{"compound": "TiK2RbBr6", "space_group": "P1, No. 1", "method": "r²SCAN+U+rVV10 shifted to the HSE06 gap", "refractive index at 589 nm for light polarized at 64° to a": 1.75, "refractive index at 589 nm at 21° to the c axis": 1.76, "refractive index at 589 nm for light polarized at 26° to b": 1.77}
{"compound": "ReRb2Br4F2", "space_group": "C2/m, No. 12", "method": "r²SCAN+rVV10 shifted to the HSE06 gap", "589 nm index of refraction with vibration direction approximately normal to (100)": 1.69, "refractive index at 589 nm at 14° to the c axis": 1.94, "refractive index at 589 nm for light polarized at 11° to b": 1.95}
{"compound": "SbOF3", "space_group": "Immm, No. 71", "method": "r²SCAN+rVV10 shifted to the HSE06 gap", "real part of the refractive index for E ∥ a at 589 nm": 1.71, "n (E ∥ b, λ = 589 nm)": 1.60, "nc(589 nm)": 1.65}
{"compound": "Yb2Te4O11", "space_group": "C2/c, No. 15", "method": "r²SCAN shifted to the HSE06 gap", "refractive index at 589 nm at 44° to the c axis": 1.90, "n (E ∥ b, λ = 589 nm)": 2.01, "refractive index at 589 nm for light polarized at 28° to a": 2.08}
{"compound": "AgSe", "space_group": "P-1, No. 2", "method": "r²SCAN shifted to the HSE06 gap", "refractive index at 589 nm at 13° to the c axis": 2.73, "refractive index at 589 nm for light polarized at 30° to a": 3.38, "refractive index at 589 nm for light polarized at 24° to b": 4.40}
{"compound": "LiMgAlF6", "space_group": "P321", "method": "r²SCAN shifted to the HSE06 gap", "refractive index for 589 nm light polarised normal to the c axis": 1.39, "nc(589 nm)": 1.38}
{"compound": "CaKRbH4", "space_group": "I4mm, No. 107", "method": "r²SCAN shifted to the HSE06 gap", "refractive index for 589 nm light polarised normal to the c axis": 1.68, "nc(589 nm)": 1.67}
{"compound": "CoZnMg14O16", "space_group": "Pmmm, No. 47", "method": "r²SCAN+U shifted to the HSE06 gap", "real part of the refractive index for E ∥ a at 589 nm": 1.75, "n (E ∥ b, λ = 589 nm)": 1.74, "nc(589 nm)": 1.73}
{"compound": "ordered Ba0.5Sr0.5Sb", "space_group": "P-62m, No. 189", "method": "r²SCAN+rVV10 shifted to the HSE06 gap", "refractive index for 589 nm light polarised normal to the c axis": 2.91, "nc(589 nm)": 5.92}
{"compound": "C7H8KNO3", "space_group": "P21/c, No. 14", "method": "r²SCAN+rVV10 shifted to the HSE06 gap", "refractive index at 589 nm at 25° to the c axis": 1.68, "n (E ∥ b, λ = 589 nm)": 1.74, "refractive index at 589 nm for light polarized at 18° to a": 1.88}
{"compound": "K2SiSeS2", "space_group": "C2/m, No. 12", "method": "r²SCAN+rVV10 shifted to the HSE06 gap", "n (E ∥ b, λ = 589 nm)": 1.93, "589 nm index of refraction with vibration direction approximately normal to (100)": 2.03, "refractive index at 589 nm at 3° to the c axis": 2.09}
{"compound": "K3PaGe2Se6", "space_group": "C2/m", "method": "r²SCAN+rVV10 shifted to the HSE06 gap", "refractive index along c* at a wavelength of 589 nm": 2.51, "n (E ∥ b, λ = 589 nm)": 3.07, "real part of the refractive index for E ∥ a at 589 nm": 3.07}
{"compound": "Y6Ca13F43", "space_group": "R3, No. 146", "method": "r²SCAN shifted to the HSE06 gap", "refractive index for 589 nm light polarised normal to the c axis": 1.71, "nc(589 nm)": 1.63}
{"compound": "YPSe2S2", "space_group": "P-1, No. 2", "method": "r²SCAN+rVV10 shifted to the HSE06 gap", "refractive index at 589 nm at 31° to the c axis": 2.44, "refractive index at 589 nm for light polarized at 23° to b": 2.50, "refractive index at 589 nm for light polarized at 17° to a": 2.66}
{"compound": "PdPt2F9", "space_group": "C2", "method": "r²SCAN shifted to the HSE06 gap", "n (E ∥ b, λ = 589 nm)": 1.89, "refractive index at 589 nm at 39° to the c axis": 2.58, "refractive index at 589 nm for light polarized at 42° to a": 4.63}
{"compound": "PtSrPoO6", "space_group": "P312, No. 149", "method": "r²SCAN shifted to the HSE06 gap", "refractive index for 589 nm light polarised normal to the c axis": 2.70, "nc(589 nm)": 2.11}